Simulation summary

Calculations on titanium niobium nitride (Ti2Nb3N5) [#166] with r2SCAN+D3(BJ)-ATM yield a calculated energy gap of 0.00 eV.
Calculations on magnesium zinc selenide (Mg5ZnSe6) [#65] with PBE yield a B_0 of 62 GPa.
Calculations on AlB2N3 [Cmc21] (-1.6% biaxial strain in the (010) plane) with r2SCAN yield an electron effective mass m* of 0.82 m_0.
With PBEsol, we obtain for barium platinum arsenide (BaPtAs) [#198] a formation energy from the elements of -0.98 eV/atom.
With rev-vdW-DF2, we obtain for BrF3 [#36] a harmonic mean of the directional hole effective masses of 1.827 m_0.
With r2SCAN, we obtain for titanium vanadium silicide (TiVSi4) [#13] (-1% uniaxial strain along [100]) a mean atomic volume of 13.2 Å³ per atom.
With r2SCAN, we obtain for ruthenium titanium sulfide (RuTiS4) [#65] (at 10 GPa) a DOS within ~0.2 eV of E_F of 0.555 states/eV per atom.
Calculations on intermetallic Ag3CuNi2Sn2 [#6] (+2% biaxial strain in the (001) plane) with LDA yield a DOS within ~0.4 eV of E_F of 0.440 states/eV per atom.